Simulation summary

NbWSi4 [P21/m], -1.2% biaxial strain in the (001) plane by GGA-PBEsol => longest W bond length in the first coordination shell 2.652 Å, out-of-plane strain ε⊥ for the (001) orientation 0.378 %
WMo3N2 [Imm2], -1.5% biaxial strain in the (001) plane by GGA-PBEsol => longest W bond length in the first coordination shell 2.113 Å, out-of-plane strain ε⊥ for the (001) orientation 1.984 %
WTiMo2Te8 [Cm], +1.5% biaxial strain in the (100) plane by rev-vdW-DF2 => longest W bond length in the first coordination shell 2.753 Å, out-of-plane strain ε⊥ for the (100) orientation -1.242 %
WMoTe4 [Cm], -1% biaxial strain in the (100) plane by rev-vdW-DF2 => longest W bond length in the first coordination shell 2.738 Å, out-of-plane strain ε⊥ for the (100) orientation 0.757 %
NbW2Mo3 [C2/m], (010) biaxial strain, ε = -0.8% by r²SCAN => longest W bond length in the first coordination shell 2.774 Å, out-of-plane strain ε⊥ for the (010) orientation 0.701 %
Ti2NbWCo8 [Pmm2], -1% biaxial strain in the (010) plane by GGA-PBEsol => longest W bond length in the first coordination shell 2.834 Å, out-of-plane strain ε⊥ for the (010) orientation 0.736 %
NbW3S7Se [Cm], -1% uniaxial strain along [100] by PBE+D3(BJ) => longest W bond length in the first coordination shell 2.538 Å, mean transverse strain ε_trans 0.091 %
ordered Zn3Mo0.5W0.5N4 [Pm], (010) biaxial strain, ε = +0.5% by r²SCAN => longest W bond length in the first coordination shell 1.885 Å, out-of-plane strain ε⊥ for the (010) orientation -0.471 %